Simulation summary

## ScNbSi2 (P21/m)
RPBE results
E<sub>ad</sub> of C using RPBE: 2.15 eV

## D88 Mn<sub>5</sub>Ge<sub>3</sub>, (10-12) facet, slab: large
RPBE results
E<sub>ad</sub> of C using RPBE: 1.74 eV
E<sub>ad</sub> of O using RPBE: -0.38 eV
carbon adsorption energy minus oxygen adsorption energy calculated with the RPBE functional: 2.12 eV

## ThNbGe (#129), (001) facet
RPBE results
E<sub>ad</sub> of C using RPBE: 2.03 eV

## PdInSn (#216), (111) facet, slab: large
RPBE results
E<sub>ad</sub> of C using RPBE: 4.59 eV
ΔE<sub>ads</sub>(CH<sub>3</sub>) at the RPBE level: 0.85 eV
C adsorption energy minus CH<sub>3</sub> adsorption energy (RPBE): 3.73 eV

## Ta<sub>2</sub>PtS<sub>6</sub> (#164), (0001) facet
RPBE results
E<sub>ad</sub> of C using RPBE: 4.87 eV